According to r2SCAN on HSE06 geometries, lanthanum incorporated on the zirconium sublattice in monoclinic zirconium oxide (P21/c) (charge +1, spin 1, about C1 symmetry, nucleus: Zr with 7 O at 2.03 to 2.45 Å, 2.06 Å from the atom with the most spin) (remark: a lower, rearranged state exists; the isotropic part is numerically unsure by about 3 MHz; the isotropic part lacks core polarization; in a test radical the isotropic part was over 25% off the all-electron value) has an isotropic hyperfine parameter a for zirconium-91 of 5.81 MHz.